Computed values

With r²SCAN+rVV10, we obtain for a (100)-oriented surface of sodium nickel oxide [Pmmn] (7.0 Å thick film) a workfunction of 4.17 eV.
With HSE06, we obtain for the (11-20) surface of LaNiSi2 [R-3m] (7.8 Å film) a workfunction of 3.62 eV.
Calculations on a (110)-oriented surface of Zn5SrBa4 [P4/mmm] (11.2 Å thick film) with HSE12s yield a workfunction of 2.54 eV.
With vdW-DF-C09, we obtain for a (11-20) film of ZrLiSe2 (around 11 Å in thickness) a workfunction of 4.25 eV.
With LDA, we obtain for a (010) film of SnRuSe (roughly 9 angstroms thick, using the ordered phase's crystallographic axes, outermost selenium atoms replaced by tellurium) a workfunction of 4.44 eV.
With r2SCAN, we obtain for the (100) surface of FePdNi [I4mm] (5.2 Å film) a workfunction of 4.43 eV.
With HSE06, we obtain for a (001)-oriented surface of AuPdBa4 [C2/c] (9.5 Å thick film) a workfunction of 2.33 eV.
Calculations on a (100)-oriented surface of Zn4CuIr3 [I4/mmm] (10.5 Å thick film) with HSE06 yield a workfunction of 4.91 eV.